First-principles data

1. tetragonal MnFe$_{3}$Ni(110) slab (I4mm), 5.9 Å thick layer: MEAM (force field) surface energy σ 2.0 J m-2
2. CuAlSTe (Cc), (010) surface, 15.9 Å film: SevenNet-l3i5 (machine-learned potential) surface energy σ 0.3 J m-2
3. CsRbLa2O4 (P-6m2), (11-20) surface, 9.3 Å film: DFT-HSE06 surface energy σ 0.6 J m-2
4. IrCuZnGa (I-4m2), (100) surface, 7.6 Å film: r2SCAN+SOC surface energy σ 1.6 J m-2